Simulation summary

[LAK on r2SCAN geometries] low-density non-crystalline InGaZnO4 (mass density 5.53 g/cm³), In atom (bonded to 5 O; 3.86 Å from the defect) at interstitial H (charge -1; as H on metal; nearest metals In at 1.8 Å, In at 2.0 Å, In at 3.3 Å, Zn at 3.4 Å and Ga at 3.4 Å) (remark: such values missed their lab check, which had only other elements; a learned potential made the glass; usually not the lowest form at this charge): quadrupole coupling C_Q of ¹¹⁵In = -127 MHz